First-principles data

| Crystal | Case | Functional | Remark | Result |
|---|---|---|---|---|
| gaseous Nb(iPr)F4 | name: tetrafluoro(isopropyl)niobium | binary-encounter-Bethe (BEB) theory on Hartree-Fock orbitals with an ωB97M-V threshold | not checked against measurements | Maxwellian-averaged ionization rate coefficient at an electron temperature of 2 eV 1.2e-16 m³/s; Maxwellian-averaged ionization rate coefficient at an electron temperature of 3 eV 1.2e-15 m³/s; Maxwellian-averaged ionization rate coefficient at an electron temperature of 5 eV 1e-14 m³/s; Maxwellian-averaged ionization rate coefficient at an electron temperature of 10 eV 6.9e-14 m³/s |
| gaseous TiH2F | name: fluorodihydridotitanium | binary-encounter-Bethe (BEB) theory on G0W0 levels//ωB97X-D3(BJ) | not checked against measurements; an electronic state is unsure | Maxwellian-averaged ionization rate coefficient at an electron temperature of 2 eV 1.6e-16 m³/s; Maxwellian-averaged ionization rate coefficient at an electron temperature of 3 eV 1.3e-15 m³/s; Maxwellian-averaged ionization rate coefficient at an electron temperature of 5 eV 8.3e-15 m³/s; Maxwellian-averaged ionization rate coefficient at an electron temperature of 10 eV 4.1e-14 m³/s |
| gaseous ZnEt(SiMe3) | name: ethyl(trimethylsilyl)zinc | binary-encounter-Bethe (BEB) theory on G0W0 levels//ωB97X-D3(BJ) | not checked against measurements | Maxwellian-averaged ionization rate coefficient at an electron temperature of 2 eV 8e-16 m³/s; Maxwellian-averaged ionization rate coefficient at an electron temperature of 3 eV 5.7e-15 m³/s; Maxwellian-averaged ionization rate coefficient at an electron temperature of 5 eV 3.4e-14 m³/s; Maxwellian-averaged ionization rate coefficient at an electron temperature of 10 eV 1.7e-13 m³/s |
| gaseous HfCl2(OMe) | name: dichloro(methoxo)hafnium | binary-encounter-Bethe (BEB) theory on G0W0 levels//ωB97X-D3(BJ) | not checked against measurements | Maxwellian-averaged ionization rate coefficient at an electron temperature of 2 eV 6.5e-16 m³/s; Maxwellian-averaged ionization rate coefficient at an electron temperature of 3 eV 4.3e-15 m³/s; Maxwellian-averaged ionization rate coefficient at an electron temperature of 5 eV 2.5e-14 m³/s; Maxwellian-averaged ionization rate coefficient at an electron temperature of 10 eV 1.2e-13 m³/s |
| gaseous Ag(PF3) | name: (trifluorophosphine)silver | binary-encounter-Bethe (BEB) theory on G0W0 levels//ωB97X-D3(BJ) | not checked against measurements | Maxwellian-averaged ionization rate coefficient at an electron temperature of 2 eV 8.3e-16 m³/s; Maxwellian-averaged ionization rate coefficient at an electron temperature of 3 eV 4e-15 m³/s; Maxwellian-averaged ionization rate coefficient at an electron temperature of 5 eV 1.9e-14 m³/s; Maxwellian-averaged ionization rate coefficient at an electron temperature of 10 eV 8.3e-14 m³/s |
| gaseous GeCl3(OCH2CF3) | name: trichloro(2,2,2-trifluoroethoxy)germane | binary-encounter-Bethe (BEB) theory on G0W0 levels//ωB97X-D3(BJ) | not checked against measurements | Maxwellian-averaged ionization rate coefficient at an electron temperature of 2 eV 1.9e-16 m³/s; Maxwellian-averaged ionization rate coefficient at an electron temperature of 3 eV 2.3e-15 m³/s; Maxwellian-averaged ionization rate coefficient at an electron temperature of 5 eV 1.9e-14 m³/s; Maxwellian-averaged ionization rate coefficient at an electron temperature of 10 eV 1.2e-13 m³/s |
| gaseous Fe(CO)(NO) | name: carbonyl(nitrosyl)iron | binary-encounter-Bethe (BEB) theory on Hartree-Fock orbitals with an ωB97M-V threshold | not checked against measurements; its ionization threshold is unsure; spin-contaminated | Maxwellian-averaged ionization rate coefficient at an electron temperature of 2 eV 3.5e-16 m³/s; Maxwellian-averaged ionization rate coefficient at an electron temperature of 3 eV 2e-15 m³/s; Maxwellian-averaged ionization rate coefficient at an electron temperature of 5 eV 1.1e-14 m³/s |
| gaseous Ru(O)H | name: hydridooxoruthenium | binary-encounter-Bethe (BEB) theory on Hartree-Fock orbitals with an ωB97M-V threshold | not checked against measurements | Maxwellian-averaged ionization rate coefficient at an electron temperature of 2 eV 2.8e-16 m³/s; Maxwellian-averaged ionization rate coefficient at an electron temperature of 3 eV 1.9e-15 m³/s; Maxwellian-averaged ionization rate coefficient at an electron temperature of 5 eV 1.1e-14 m³/s; Maxwellian-averaged ionization rate coefficient at an electron temperature of 10 eV 5.2e-14 m³/s |